First-principles data

r2SCAN with HSE06 band edges predicts that nitrogen replacing oxygen in CaGeO$_3$ garnet (16f (0.14, 0.47, 0.56), growth conditions giving the lowest defect formation energy) (remark: further charges may be stable) has a defect formation enthalpy with the Fermi energy at midgap of 2.89 eV.
HSE06 predicts that Mg$_{\mathrm{i}}$ migration in monoclinic HfO$_2$ (q=+2) has a migration barrier in the (-1 0 2) plane of 2.71 eV.
r2SCAN gives the (011) surface of Ho2CuGe6 (Amm2) (ending in half a plane of Ge over Ho, Ge and Ge) a vacuum work function of 3.84 eV.
r2SCAN gives the (112) surface of Ta7Mo (C2/m) (ending in Ta7Mo over Ta7Mo) a Δz of surface Mo (positive away from the slab center) of -0.16 angstrom.
r2SCAN predicts that a (010) slab of alpha-BaCr$_2$O$_7$ (top layer 2 O, then 2 O and Cr$_2$O$_2$, from the bulk band edges) has a CBM depth below vacuum of 5.65 eV.
r2SCAN+rVV10 gives Ta$_2$CTeSe (No. 156) a theoretical electronic band gap of 0.00 eV.
r2SCAN+rVV10 gives a (110) slab of NaCl-type GdTe (top layer GdTe, then GdTe) a direction-averaged surface stress (tensile positive) of 1.0 N/m.
r2SCAN gives a (101) slab of CaAl$_2$O$_4$ (No. 11) (top layer AlO, then AlO$_3$) a depth of empty surface states below the conduction band minimum of 0.81 eV and a direction-averaged surface stress (tensile positive) of 3.1 N/m.
r2SCAN+rVV10 gives the (11-20) surface of ZnIn4P4S (R3m) (ending in ZnIn4P4S over ZnIn4P4S, from the bulk band edges) a CBM depth below vacuum of 4.27 eV.
HSE06 gives a (100) slab of FeTiTaO$_6$ (No. 102) (top layer 3 O, then FeTiTa, from the bulk band edges) an E$_{vac}$ − E$_{VBM}$ of 8.77 eV.
r2SCAN gives the (110) surface of Ti8GaC4 (I4/m) (ending in Ti over C, Ti and Ti) a vacuum work function of 2.95 eV.
r2SCAN with HSE06 band edges gives P vacancy in chalcopyrite Ga2AsP (I-42d) (remark: further charges may be stable) a charge-state transition level (-1/+1) referenced to the VBM of 0.80 eV, a charge-state transition level (-1/+1) under the CBM of 1.25 eV, a charge-state transition level (-2/-1) referenced to the VBM of 1.78 eV, a charge-state transition level (-2/-1) under the CBM of 0.27 eV, a charge-state transition level (-3/-2) referenced to the VBM of 1.79 eV and a charge-state transition level (-3/-2) under the CBM of 0.26 eV.